Task: estimate the optB88-vdW result for AgPd5InSb in I4mm (remark: doubtful: it includes the strain energy of another functional's geometry).
Answer: ΔHf -0.24 eV per atom

Q: What does optB88-vdW give for Ni4Rh in I4/m, No. 87 (remark: doubtful: it includes the strain energy of another functional's geometry)?
A: The ΔHf is 0.02 eV per atom.

Task: estimate the LDA result for Ti2Al in Pnma (remark: doubtful: it includes the strain energy of another functional's geometry).
Answer: ΔHf -0.30 eV per atom

Q: What does r²SCAN give for In2Al3P3Sb2 in Imm2, No. 44?
A: The ΔHf is -0.40 eV per atom.

Q: What does LDA give for K4I3Cl in Pm-3m, No. 221?
A: The ΔHf is -1.81 eV per atom.

Task: estimate the TPSS result for HfY4N5 in I4/m, No. 87 (remark: doubtful: it includes the strain energy of another functional's geometry).
Answer: ΔHf -1.86 eV per atom

Q: What does HSE06 give for HgCu2SiS3Se in Cm, No. 8?
A: The ΔHf is -0.50 eV per atom.

Task: estimate the vdW-DF2 result for Hf2PtSe3Te3 in Cm (remark: doubtful: it includes the strain energy of another functional's geometry).
Answer: ΔHf -0.71 eV per atom

Task: estimate the BEEF-vdW result for Al3IrTa2 in P63/mmc, No. 194.
Answer: ΔHf -0.58 eV per atom

Q: What does LDA give for CuNi2Co2 in P-3m1, No. 164 (remark: doubtful: it includes the strain energy of another functional's geometry)?
A: The ΔHf is 0.01 eV per atom.

Task: estimate the mBEEF result for MoWSnS6 in Cm, No. 8 (remark: doubtful: it includes the strain energy of another functional's geometry).
Answer: ΔHf -0.44 eV per atom

Task: estimate the r2SCAN+rVV10 result for LiSrAs in Pnma.
Answer: ΔHf -1.22 eV per atom

Q: What does PET-OMAD-S (machine-learned potential) give for InGa3Al4Sb7As in P1?
A: The ΔHf is -0.13 eV per atom.

Task: estimate the PET-OMAD-S (machine-learned potential) result for GaNb in I41/amd, No. 141.
Answer: ΔHf -0.36 eV per atom

Q: What does PET-MAD-S 1.6 (machine-learned potential) give for Pb3SSeTe in P21/m, No. 11?
A: The ΔHf is -0.58 eV per atom.

Task: estimate the HSE06 result for Mg2GeSiN4 in Pmn21.
Answer: ΔHf -0.89 eV per atom